Calculations on the band of the O-H stretch of weakly hydrogen-bonded OH bonded to Ga and Si (one mode per cell) at the reacting site after the step O-SiMe3* + GaMe3 → O-GaMe2* + SiMe4 (earlier: SiMe3(NMe2) binds at O-H and loses NMe2 as HNMe2) on OH-terminated α-cristobalite SiO$_{2}$(101) with 4.9 single Si-OH groups per nm² (1.6 nm² supercell) with r²SCAN+rVV10 (remark: the product may have lower forms) yield a mean length of the stretching bonds of 0.974 Å, a Cartesian force constant between the bond's two atoms (along the bond) of 44.6 eV/Å² and a hydrogen-bond length from H to O of 2.23 Å.